Task: estimate the DFT-r2SCAN result for orthorhombic ordered SrSn0.5Ge1.5 (Pnma).
Answer: ⟨q_Bader⟩(Sr) 1.37 e, ⟨q_Bader⟩(Sn) -0.01 e and ⟨q_Bader⟩(Ge) -0.91 e